HSE06 on r2SCAN geometries run on underdense amorphous InGaZnO4 of density 5.24 g/cm³, Ga atom (bonded to 5 O; 3.65 Å from the defect) at an O vacancy holding one H (charge -1; as H on metal; the missing O was bonded to 2 In and 2 Zn; nearest metals In at 1.7 Å, Zn at 1.8 Å, In at 2.1 Å, Zn at 2.3 Å and Ga at 3.4 Å) (remark: such values missed their lab check; a learned potential made the glass; it may ionize in a larger cell; metals trap two of the electrons, and in HSE06 such forms are almost never as stable as charge +1) finished: gallium-71 quadrupolar coupling C_Q = 21.0 MHz
HSE06 on r2SCAN geometries run on amorphous Ga2O3, Ga atom (with a share of the trapped electrons; neighbours O at 1.86, 1.89 and 1.94 Å; nearest metal Ga at 2.41 Å; 3.6 Å from the defect) at an O vacancy holding one H (charge -1; as H on metal; the missing O was bonded to 4 Ga; nearest metals Ga at 1.9 Å, Ga at 2.1 Å, Ga at 2.2 Å, Ga at 2.3 Å and Ga at 3.2 Å) (remark: such values missed their lab check; a learned potential made the glass; metals trap two of the electrons, and in HSE06 such forms are almost never as stable as charge +1) finished: gallium-71 quadrupolar coupling C_Q = 21.6 MHz, asymmetry parameter of the nuclear quadrupole interaction = 0.50
r2SCAN with semicore states run on amorphous In-Ga-Zn oxide (In:Ga:Zn = 2:2:1), Ga atom (bonded to 4 O at 1.80 to 1.88 Å) (the higher in coupling of 2 such), defect-free, quenched sample 6 (remark: such values missed their lab check; a learned potential made the glass) finished: gallium-71 quadrupolar coupling C_Q = 20.6 MHz
HSE06 on r2SCAN geometries run on amorphous In-Ga-Zn oxide (In:Ga:Zn = 1:3:2), Ga atom (bonded to 4 O; 3.80 Å from the defect) at an O vacancy holding one H (charge +1; as H on metal; the missing O was bonded to 1 In and 2 Ga; nearest metals Ga at 1.9 Å, Ga at 1.9 Å, In at 2.7 Å, Zn at 3.4 Å and In at 3.5 Å) (remark: such values missed their lab check; a learned potential made the glass) finished: gallium-71 quadrupolar coupling C_Q = -14.7 MHz
r²SCAN run on amorphous indium gallium oxide with an atomic In:Ga ratio of 1:5, Ga atom (bonded to 5 O; to 6 O without the defect; 2.33 Å from the defect) at an O vacancy holding one H (charge +1; as H on metal; the missing O was bonded to 1 In and 2 Ga; nearest metals Ga at 1.8 Å, In at 2.2 Å, Ga at 2.3 Å, Ga at 3.4 Å and Ga at 3.7 Å) (remark: such values missed their lab check; a learned potential made the glass) finished: gallium-71 quadrupolar coupling C_Q = 23.4 MHz, asymmetry parameter of the nuclear quadrupole interaction = 0.40